near-interface oxygen vacancy in a-ZrO₂/a-Al₂O₃, at a depth of 4.2 Å in amorphous Al₂O₃ from interface 2, 3-fold coordinated by Al by r²SCAN (remark: one site in one model; a metastable level in HSE06; the same calculation in HSE06 missed its lab check) → ε(+1/0) − E_VBM, a-ZrO₂ 2.71 eV